[DFT-r2SCAN] Cd4Te3S in Pm-3m (remark: doubtful: the cell and its end members may not have kept one structure): ΔH_mix relative to CdTe (Fm-3m) and CdS (Fm-3m) = 67.55 meV atom⁻¹